DFT results

At the LAK on r²SCAN geometries level, a Ga atom (bonded to 4 O at 1.81 to 1.91 Å) (the lower in coupling of 2 such) in InGaZnO₄ in a low-density amorphous state at 4.75 g/cm³ (no defects, quench #2) (remark: such values missed their lab check; a learned potential made the glass) shows a ⁷¹Ga quadrupolar coupling constant C_Q of -13.7 MHz.
According to HSE, the (321) twin boundary in rutile TiO2 (remark: not checked against measurements; may depend on the cell's size; a lower structure may exist; the cut leaves faces that lie above the crystal's plain ones; the boundary is a wide layer) has a separation work of 1.45 J/m².
At the r²SCAN+rVV10 level, the reaction Si-CH3 + H2 → Si-H + CH4 of one molecule with one Si-CH3 bond in organosilicate glass (SiCOH) with one methyl group to each Si (modelled as Si22C22O33H66) (at one 1.84 Å bond picked as typical, with the attacked Si bonded to 3 O and 1 C, and the leaving C to 3 H and 1 Si at angles of 111°, 111° and 111° to the bond, with the molecule beside it, before it reacts) (remark: the glass is a bond-switching model) shows a Bader atomic charge Q of the attacked silicon centre of 3.16 e, a QTAIM charge of the leaving C atom of -0.73 e, a Bader charge on the attacking H atom of the molecule of -0.02 e and a transferred-H Bader charge of 0.02 e.
According to HSE06+D3(BJ)//r²SCAN+rVV10, a 4-atom Co cluster on monolayer MoSe2 (unreacted with the surface) (remark: the same calculation in r2SCAN+rVV10 missed its lab check; rests on an intact structure that is metastable against reacting with the surface; the program warned about an electronic state) has an energy of the heaped or upright form less the flat-lying form of 0.23 eV.
According to r²SCAN, an O atom (bonded to 2 In and 1 Ga; 3.04 Å from the defect) at an O vacancy (charge 0; the missing O was bonded to 2 In and 2 Ga; nearest metals Ga at 1.8 Å, In at 1.9 Å, Ga at 2.2 Å, In at 2.7 Å and Ga at 3.3 Å) in amorphous ternary oxide containing indium and gallium in a mole ratio of 3 to 1 (remark: not checked against measurements; a learned potential made the glass; it may ionize in a larger cell; with the core hole its sign may differ) has an initial-state O 1s core-level binding energy shift relative to the O average in the defect-free film of -0.73 eV and an initial-state O 1s core-level binding energy shift relative to the same atom in the defect-free structure of -0.16 eV.
According to RPBE//rev-vdW-DF2, CH₃C(CH₃)O* → CH₃CCH₃* + O* on W(110) (remark: not checked against measurements) has a reaction energy for separately adsorbed reactants and products of -1.09 eV.
According to TASK on r²SCAN geometries, Y-doped InGaZnO₄ (R3m, 25% of In sites substituted, 3.1×10²¹ cm⁻³) (ordered uncharged dopants in a crystal with separate gallium and zinc layers, r2SCAN-optimized lattice of the undoped material, spin-orbit effects ignored) (remark: not checked against measurements) has a M_rms·V_cell for dopant scattering of electrons (q = 1.12 Å⁻¹, states 2.69 eV from Ec) of 24 eV Å³.
At the r²SCAN-D4//ωB97X-D3(BJ) level, the gas-phase DEA reaction SeO(OH)₂ + e⁻ → Se(OH)₂ + O⁻ (remark: not checked against measurements) shows an Eth (thermochemical, 0 K) of 2.80 eV.
According to RPBE, Rh (Fm-3m) (remark: not checked against measurements) has a ρ₀λ product (constant mean free path approximation) of 3.31 ×10⁻¹⁶ Ω m².
According to PBEsol on r²SCAN+rVV10 geometries, perovskite SrTiO3 with 1 Bi for Sr and 1 Na for Sr in 4 formula units (lowest arrangement found, stress-free, space group Pm, pseudocubic axes a ≤ b ≤ c) (remark: not checked against measurements) has a ⟨Z*aa⟩ of Bi of 4.30 e, a bb component of the Born effective charge tensor averaged over Bi sites of 4.73 e, a mean Z*cc(Bi) of 4.30 e, a ⟨Z*aa⟩ of Ti of 6.43 e, a bb component of the Born effective charge tensor averaged over Ti sites of 6.39 e and a mean Z*cc(Ti) of 5.67 e.
At the HSE06 on r²SCAN+rVV10 geometries level, monoclinic (P21/c) HfO2 with Si on 3.12% of the cation sites and uncompensated vacancies on 3.12% of the O sites (stress-free, one quasi-random Hf31SiO62 cell) (remark: not checked against measurements) shows an offset of the highest occupied level from that of the polar Pca2_1 phase, aligned at the anions of -0.50 eV and an E_CBM − E_CBM(polar Pca21 phase), aligned at the anions of -0.49 eV.
According to RPBE//rev-vdW-DF2, the reaction Ru(acac)2(CO)* → Ru(acac)(CO)* + acac* on Ru(10-15) (acac: acetylacetonate) (remark: the barrier may be far too high, as the path may not begin at the reactant's lowest pose; no saddle, and the path may rise further) has an energy barrier of the proposed pathway from the adsorbed reactant of 0.65 eV.
At the GGA-PBEsol level, a Sn(Si) center in β-SiC (neutral charge state) (remark: from a small supercell, whose images affect the defect strongly) shows an isotropic on-site force constant of Sn of 24.0 eV/Å².
According to r²SCAN, an O vacancy in amorphous In-Zn oxide (In:Zn = 5:1) (174-atom sample no. 5) (remark: a learned potential made the glass; not checked against measurements; the RPA puts such levels lower in energy; corrected for the glass's own relaxation; the neutral vacancy may ionise in a larger cell) has a defect level +2/0 below EC (positive = below the CBM), with each charge state at its minimum-energy site of -0.64 eV.
According to HSE, wurtzite GaN with Mg on 16.7% of the cation sites and Ta on 8.33% of the cation sites (stress-free, one quasi-random Ga36Mg8Ta4N48 cell) (remark: this method missed its lab check) has a calculated E_gap (counting any defect levels) of 3.04 eV.
At the ωB97M-V/C-PCM//B3LYP-D4 with no outer waters level, the aqueous equilibrium [Ti(OH)4(H2O)2] + C2H4O2 ⇌ [Ti(C2H3O2)(OH)3(H2O)] + 2 H2O (ligand, in any protonation state: acetate) (remark: not checked against measurements, and ωB97M-V/SMD's mean absolute error on binding constants is 8.1 log units) shows a log_10 K (25 °C) of 6.3.
At the ωB97M-V//PBE0-D3(BJ) level, the gas-phase reaction WO2F2 → WOF2 + O (remark: not checked against measurements) shows a reaction enthalpy at 298 K of 661.1 kJ/mol.
According to r²SCAN, zinc blende AlN with Y on 16.7% of the cation sites (stress-free, one quasi-random Al40Y8N48 cell) (remark: not checked against measurements) has a unit-cell parameter a of 4.515 angstrom.
According to HSE06 (partly with r²SCAN force constants) + T-matrix and Boltzmann transport, Fe on In's site in zinc-blende InAs (F-43m) (neutral, 5 unpaired electrons, 1e20 defects/cm³) (remark: the same calculation in r2SCAN missed its lab check; leaves out scattering by the defect's spin or reorientation) has an average inverse phonon lifetime due to defects at 0.5 THz of 0.056 ns⁻¹, an average inverse phonon lifetime due to defects at 1 THz of 1.3 ns⁻¹, an average inverse phonon lifetime due to defects at 1.5 THz of 11 ns⁻¹ and an average inverse phonon lifetime due to defects at 2 THz of 55 ns⁻¹.
At the a collision-limit estimate on ωB97M(2)//PBE0-D3(BJ) level, the gas-phase reaction BCl2(Me-amd) → BCl2 + Me-amd (Me-amd: N,N'-dimethylacetamidinato) (remark: not checked against measurements) shows a log10 of an upper bound on the high-pressure rate constant in s⁻¹ at 200 °C of -38.4, a log10 of an upper bound on the high-pressure rate constant in s⁻¹ at 300 °C of -28.3 and a log10 of an upper bound on the high-pressure rate constant in s⁻¹ at 400 °C of -21.1.
At the r²SCAN on r²SCAN+rVV10 geometries level, the adsorbed product of the step La-O-H* + HfCl4 → La-O-HfCl3* + HCl (earlier: LaCp3 binds at O-H and loses Cp as CpH, then H2O replaces the grafted group's Cp with OH, releasing CpH (twice)) on (101) surface of α-cristobalite SiO₂ with a single-silanol density of 4.9 nm⁻² (adsorbed at a surface density of 0.61 × 10¹⁴ per cm²) (remark: the product may have lower forms) shows a ΔE_vac relative to the adsorbate-free surface of 0.21 eV.
At the LAK on r²SCAN geometries level, an O atom (bonded to 2 In and 1 Ga; 3.06 Å from the defect) at interstitial H (charge -1; as a hydroxyl; nearest metals Ga at 2.4 Å, In at 2.6 Å, In at 2.7 Å, Ga at 2.8 Å and Ga at 2.9 Å) in amorphous ternary oxide containing indium and gallium in a mole ratio of 1 to 1 (remark: such values missed their lab check; a learned potential made the glass; the structure isn't a minimum in HSE06; metals trap two of the electrons, and in HSE06 such forms are almost never as stable as charge +1; includes a lasting rearrangement of the glass) shows an electric quadrupole coupling constant C_Q of the O-17 nucleus of 4.68 MHz.
According to RPBE-D3//r²SCAN+rVV10, SiH4 adsorbed on Si(111), with one CH3 on each top Si atom (coverage 0.87 per nm², intact) (remark: not checked against measurements) has an adsorption energy (negative if bound) of -0.15 eV.
At the r²SCAN+rVV10 level, a surface Ru atom (bonded to 6 Al and 4 Ru, and to O and Si of the adsorbate; 0.2 Å above the adsorbate-free surface's top heavy atom) beside reacted Si(OEt)4 (split into C6H15O3Si (on Al and Ru) and C2H5O (on Al and Ru)) on clean RuAl(110) slab (adsorbed at a surface density of 1.00 × 10¹⁴ per cm²) (remark: other products may be lower) shows a Ru-Al bond length (min) of 2.53 angstrom, a longest Ru–Al bond of 2.74 angstrom, a Ru-Ru bond length (min) of 2.88 angstrom, a d_max(Ru–Ru) of 3.09 angstrom, a bond length between surface Ru and adsorbate O of 2.28 angstrom and a bond length between surface Ru and adsorbate Si of 2.35 angstrom.